Calculated properties

* CdTi2 (I4/mmm): DFT (PBE) formation energy -0.07 eV atom⁻¹
* CCo2Ir2 (P4/mmm): optB88-vdW (remark: doubtful: it includes the strain energy of another functional's geometry) formation energy 0.36 eV atom⁻¹
* Cl3GeI3In2 (R3m): PET-OMat-S (machine-learned potential) formation energy -0.69 eV atom⁻¹
* MnP-type PW (Pnma): DFT (PBEsol) (remark: doubtful: it includes the strain energy of another functional's geometry) formation energy -0.47 eV atom⁻¹
* Cd3Hg3S3SeTe2 (P31m): DFT-LDA (remark: doubtful: it includes the strain energy of another functional's geometry) formation energy -0.33 eV atom⁻¹
* Al2CNTi4 (P-3m1): DFT (PBE) (remark: doubtful: it includes the strain energy of another functional's geometry) formation energy -0.98 eV atom⁻¹
* Pb4S4SeSn4Te3 (R3m): DFT (PBEsol) formation energy -0.41 eV atom⁻¹
* SnSi3O8 (P2): MACE-MPA-0 (machine-learned potential) formation energy -2.41 eV atom⁻¹